DFT results

Crystal, Case, Theory, Remark, Result
reaction of Ga(C2H5)3 with CH3CH2OH to form Ga(CH3CH2O)(C2H5)2 and C2H6 in the gas phase, -, transition-state theory with Eckart tunneling on r2SCAN-D4//ωB97X-D3(BJ), the same calculation in ωB97M-V missed its lab check on rates, base-10 logarithm of the limiting high-pressure rate constant k∞ in cm³ molecule⁻¹ s⁻¹ at 100 °C -16.7; base-10 logarithm of the limiting high-pressure rate constant k∞ in cm³ molecule⁻¹ s⁻¹ at 200 °C -16.4; base-10 logarithm of the limiting high-pressure rate constant k∞ in cm³ molecule⁻¹ s⁻¹ at 300 °C -16.2; base-10 logarithm of the limiting high-pressure rate constant k∞ in cm³ molecule⁻¹ s⁻¹ at 400 °C -16.0
the reaction Al(CH3CH(CH2)CH3)3* → Al(CH3CH(CH2)CH3)2* + CH3CH(CH2)CH3* on Al-terminated RuAl(100) precovered with 6.2 CO per nm², 1.61 nm² cell, harmonic transition-state theory on r2SCAN+rVV10//rev-vdW-DF2, "the same calculation in rev-vdW-DF2 missed its lab check on clean surfaces' barriers; the barrier may be far too high, as the path may not begin at the reactant's lowest pose; the layer rearranges into a higher form than its reference, and a lower one may exist; any barrier to entering the layer is left out; only an estimate, as no saddle converged; may be too fast, as any rise to the separated fragments isn't counted", "log10 of the reactive uptake coefficient at 300 °C, excluding site blocking by the layer -3.8"
"OH-terminated α-cristobalite SiO2(101), 4.9 single SiOH/nm²", "reaction O-ZnMe* + O3 → O-Zn(OOOMe)* (oxidant's insertion; following O-H* + ZnMe2 → O-ZnMe* + CH4; the grafted Zn is bonded to one O of the surface), 1.63 nm² surface cell", r2SCAN+rVV10, -, "R(Zn-O) in the transition-state geometry, new bond 1.96 Å; R(C-O) in the transition-state geometry, new bond 2.41 Å; TS bond length of the Zn–C bond that is cleaved 2.47 Å; lower bound on the magnitude of the imaginary frequency at the transition state 168 cm-1"
atomic H adsorbed on Co/Si-terminated CoSi(100) precovered with 6.0 I per nm², 1.17 nm² cell, rev-vdW-DF2, -, nearest surface Co distance from adsorbate H 1.65 Å
(100) facet of HfF4, "ligand transfer F* + TiCl4 → Cl* + TiFCl3, which hands Cl to a top Hf atom (originally bonded to 6 F; already with 2 Cl in place of as many F), 1.52 nm² surface cell", r2SCAN+rVV10, other bonds change too; the saddle may be that of another motion, "ZPE correction to Ea (from the adsorbed state) 0.00 eV; zero-point vibrational energy correction to the TS energy, with separated reactants as the zero of energy 0.04 eV"
clean m-HfO2(-111), "C atom (bonded to H, C and 2 Co) of intact adsorbed dicobalt hexacarbonyl tert-butylacetylene, at a coverage of 0.76/nm²", HSE06 ΔSCF on r2SCAN+rVV10 geometries, "its lab check passed, but had no case like this; at best metastable, as a reacted form is lower", "C 1s core ionization energy (relative to the vacuum level of the surface with no adsorbate, calibrated using one experimental peak) 288.88 eV"
Ta interstitial in a-Ni50Zr50, "initial guess: largest voids, structure relaxed, mean across sites", PBEsol on r2SCAN geometries, the same calculation in r2SCAN missed its lab check; a learned potential made the glass; single hops understate the barrier to diffusion, min Em (single hop) 1.32 eV
F occupying the oxygen site in amorphous 5:1:6 In-Ga-Zn oxide, "O site, first coordination shell in the undefected structure: 3 In at 2.14, 2.20, 2.21 Å", DFT-HSE06, a learned potential made the glass; not checked against measurements; one site in one model, "Fermi level, counted upwards from the conduction band minimum, at which the ion takes two electrons and parts into a neutral O vacancy and a distant ion (charge +1) 0.59 eV"